Simulation summary

HSE06+SOC run on Pb(OH)Cl (C2/m), electrons finished: Seebeck coefficient at 600 K (doping 1e+18 per cm³) = -559 μV/K, Seebeck coefficient at 600 K (doping 1e+19 per cm³) = -362 μV/K, Seebeck coefficient at 600 K (doping 1e+20 per cm³) = -174 μV/K, Seebeck coefficient at 600 K (doping 1e+21 per cm³) = -39 μV/K
r2SCAN+U and HSE06 run on CaMn4Si5O15 (P-1) finished: static dielectric constant = 9
r2SCAN+SOC run on scandium selenide (Sc₂Se₃) (Fddd, No. 70), n-type conduction (remark: The undoped crystal's own electrons and holes change the coefficient by 10 μV/K or more up to 10¹⁸ per cm³ at 900 K, and the second set's often at heavier doping and lower temperature too. Those values hang on the gap, and on giving electrons and holes the same relaxation time. r2SCAN usually makes a gap too narrow. HSE06 gives these bands a gap of 1.30 eV) finished: Seebeck coefficient at 900 K (doping 1e+18 per cm³) = -405 μV/K, Seebeck coefficient at 900 K (doping 1e+19 per cm³) = -459 μV/K, Seebeck coefficient at 900 K (doping 1e+20 per cm³) = -269 μV/K, Seebeck coefficient at 900 K (doping 1e+21 per cm³) = -98 μV/K
r2SCAN+rVV10 run on γ-Cl₂Pd, temperature: 300 K finished: lattice thermal conductivity within one 100 nm grain (a) = 1.6 W/(m K), lattice thermal conductivity within one 100 nm grain (b) = 3.2 W/(m K), lattice thermal conductivity within one 100 nm grain (c) = 7.4 W/(m K)